Simulation summary

β2(2×4) InAs (001) slab with an otherwise bare surface, reaction AsH2C(CH3)3(g) + Cl* → AsHC(CH3)3* + HCl(g) (exchange with a surface group; the molecule's H atom bonds to the surface group's Cl atom, and the rest of the molecule stays on the surface) at a surface In atom at the trench's edge, a neighbouring As bears H, 2.96 nm² cell; r2SCAN+rVV10 (remark: the saddle may be that of another motion); d(H–Cl) at the TS (bond formed): 1.31 Å; transition-state interatomic distance of the As–H bond broken in the reaction: 3.11 Å; transition-state interatomic distance of the In–Cl bond broken in the reaction: 3.00 Å; lower-bound estimate of the transition structure's imaginary frequency: 149 cm-1
otherwise pristine mixed-dimer GaP(001)(2×4), reaction PH3(g) + Cl* → PH2* + HCl(g) (exchange with a surface group; the molecule's H atom bonds to the surface group's Cl atom, and the rest of the molecule stays on the surface) at a surface Ga atom, a neighbouring P bears H, 2.36 nm² cell; r2SCAN+rVV10; TS bond length of the new H-Cl bond: 1.38 Å; saddle-point distance R(P···H) of the bond broken in the reaction: 2.11 Å; saddle-point distance R(Ga···Cl) of the bond broken in the reaction: 2.84 Å